First-principles data

- transition state of the gas-phase abstraction Al(N(CH3)2)3 + CH3 → Al(CH3NCH2)(N(CH3)2)2 + CH4, doublet PES: ωB97X-D3(BJ) bond-breaking C···H distance 1.27 Å, Mayer bond order (MBO) of the C–H bond being broken 0.61, C-H distance (forming bond) 1.47 Å, C–H Mayer bond order (forming bond) 0.43
- splitting of CHCHCCHC* into co-products CHCCHC* and CH* on the (100) face of iridium: optB88-vdW//rev-vdW-DF2 (remark: the same calculation in rev-vdW-DF2 missed its lab check) forward activation barrier from the adsorbed reactant 1.30 eV
- amorphous In-Ga-Zn oxide (In:Ga:Zn = 3:2:1), O atom (bonded to 1 In, 2 Ga and 1 Zn; 2.93 Å from the defect) at interstitial H (charge -1; as H on metal; nearest metals In at 1.8 Å, Ga at 2.0 Å, Zn at 2.0 Å, Ga at 2.8 Å and Ga at 3.1 Å): HSE06 on r2SCAN geometries (remark: such values missed their lab check; a learned potential made the glass; usually not the lowest form at this charge) ¹⁷O quadrupolar coupling constant C_Q 2.33 MHz
- hydroxylated anatase TiO$_{2}$(001) surface with a terminal OH density of 4.7 nm⁻², reaction O-H* + O-Ti(OtBu)3* → (O)2Ti(OtBu)2* + tBuOH (later ligand exchange; following O-H* + Ti(OtBu)4 → O-Ti(OtBu)3* + tBuOH; the grafted Ti is bonded to one O and one OH of the surface), surface cell area 1.28 nm²: transition-state theory on r2SCAN+rVV10 (remark: this method missed its lab check on barriers; the products lie above the transition state) common logarithm of the reaction rate constant over the barrier (s⁻¹) at T = 100 °C 11.4, common logarithm of the reaction rate constant over the barrier (s⁻¹) at T = 200 °C 11.7, common logarithm of the reaction rate constant over the barrier (s⁻¹) at T = 300 °C 11.9, common logarithm of the reaction rate constant over the barrier (s⁻¹) at T = 400 °C 12.1
- Pd(111) with 1.0 F/nm² on the terrace, etch step *PdF + *F → PdF2(g) (the Pd is an adatom, and takes F from the terrace), surface unit cell of 1.05 nm²: rev-vdW-DF2//r2SCAN+rVV10 (remark: not checked against measurements; its electronic state is in doubt; the open-shell product is less sure) reaction energy with the separated products as the final state 2.27 eV, E$_{des}$ of the gaseous product 3.06 eV
- 2×1-reconstructed 3C-SiC(001) surface, otherwise fully H-terminated, reaction H2(g) + Cl* → H* + HCl(g) (exchange with a surface group; the two bonds swap partners) at a surface Si atom, H* on an Si next to the site, 1.52 nm² cell: r2SCAN+rVV10 (remark: not checked against measurements) E$_{a}$ from the adsorbed state 2.10 eV, E$_{TS}$ − E(separated reactants) 2.07 eV, activation energy of the reverse reaction starting from the adsorbed products 1.39 eV
- hydroxylated cubic bixbyite Y$_{2}$O$_{3}$(111) (3.1 bridging OH/nm²), Cl atom (in Cl3Ti; bonded to Ti, and to 2 Y of the surface; one of 2 alike) of the adsorbed product of the step O-H* + TiCl4 → O-TiCl3* + HCl, 0.52 nm⁻² coverage: HSE06 ΔSCF on r2SCAN+rVV10 geometries (remark: its lab check passed, but had no case like this; the product may have lower forms) Cl 2p3/2 core-level binding energy (CLBE, from the surface's pre-adsorption vacuum level, aligned to one measured peak) 202.71 eV
- diamond-cubic Ge, Ga-S pair (Ga$_{Ge}$–S$_{Ge}$), at the measured lattice, charge 0, spin 1/2, about C3v symmetry, nucleus: Ge with 4 Ge at 2.45 to 2.46 Å, 9.78 Å from the atom with the most spin, mean of 3 alike: r2SCAN on HSE06 geometries (remark: the cell is far too small for this state; sensitive to the k-mesh; rough, as it's sensitive to the k-mesh; the isotropic part lacks core polarization) ⁷³Ge Fermi contact hyperfine interaction -7.34 MHz, ⁷³Ge dipolar hyperfine constant T (A∥ = a$_{iso}$ + 2T) -0.13 MHz
- 6-atom Nb cluster on the bare, p(2×2)-reconstructed Si(100) surface with buckled dimers, putative global minimum, unreacted with the surface: GGA-PBEsol (remark: the same calculation in r2SCAN+rVV10 missed its lab check; an atom lies within the surface; the intact adatom is only metastable; rests on an intact structure that is metastable against reacting with the surface; the flat form isn't level) energy gain per atom on clustering of isolated adatoms (positive if clustering is favorable) 0.38 eV
- amorphous In-Ga-Zn oxide (In:Ga:Zn = 2:1:3), Zn atom (bonded to 4 O; 3.94 Å from the defect) at an O vacancy (charge 0; the missing O was bonded to 1 In, 1 Ga and 2 Zn; nearest metals Zn at 1.6 Å, Zn at 1.6 Å, In at 2.0 Å, Ga at 2.3 Å and Zn at 3.3 Å): HSE06 on r2SCAN geometries (remark: such values missed their lab check; a learned potential made the glass) C_Q (e²qQ/h) of ⁶⁷Zn 21.8 MHz
- zinc-blende SiGe, B-vacancy pair (B$_{Ge}$–V$_{Si}$), an ordered alloy, charge 0, C3v symmetry, local vibrational mode: the 3rd highest of 3, 2-fold degenerate, in a phonon gap: r²SCAN (remark: may depend on the cell's size and k-points) largest single-atom fractional contribution to the mode kinetic energy among the 3 Si neighbors 2.03 Å away from the B of the defect 0.16, 2nd largest fractional contribution to the mode kinetic energy among the 3 Si neighbours 2.03 Å away from the B of the defect 0.16, 3rd largest fractional contribution to the mode kinetic energy among the 3 Si neighbors 2.03 Å away from the B of the defect 0.15, fraction of the mode's kinetic energy localized on the defect's B atom 0.11, squared amplitude of the normalised mass-weighted eigenvector on a nearby Ge atom (highest value among 6 such atoms) 0.04, fractional contribution of a nearby germanium atom to the kinetic energy of the mode (2nd highest of 6 such contributions) 0.04
- Zn2SnO4 (P4122) with Ti on 25% of the Sn sites (3.1×10²¹ cm⁻³), periodic array of neutral dopants, at the undoped r2SCAN lattice, no spin-orbit coupling: LAK on r2SCAN geometries (remark: not checked against measurements) number of free carriers per dopant atom in the host bands 0.00